{"formula": "homogeneous gas-phase protolytic reaction between WBr5 and HI producing WBr4I and HBr", "xc": "transition-state theory with Eckart tunneling on PW6B95-D3(BJ)//ωB97X-D3(BJ)", "remark": "the same calculation in ωB97M-V missed its lab check on rates; strong spin-orbit coupling is left out", "log10 rate constant (cm3 molecule-1 s-1, 100 °C, high-P limit)": -15.3, "log10 rate constant (cm3 molecule-1 s-1, 200 °C, high-P limit)": -15.0, "log10 rate constant (cm3 molecule-1 s-1, 300 °C, high-P limit)": -14.8, "log10 rate constant (cm3 molecule-1 s-1, 400 °C, high-P limit)": -14.6}
{"formula": "gas-phase ligand exchange ScCl3 + Si(CH3)3(N(CH3)2) → Sc(N(CH3)2)Cl2 + SiCl(CH3)3", "xc": "transition-state theory with Eckart tunneling on ωB97M-V//ωB97X-D3(BJ)", "remark": "not checked against measurements; overstated, as the saddle lies below the reactants; the pair may be trapped as a complex", "log10 rate constant (cm3 molecule-1 s-1, 100 °C, high-P limit)": -17.7, "log10 rate constant (cm3 molecule-1 s-1, 200 °C, high-P limit)": -17.4, "log10 rate constant (cm3 molecule-1 s-1, 300 °C, high-P limit)": -17.2, "log10 rate constant (cm3 molecule-1 s-1, 400 °C, high-P limit)": -17.0}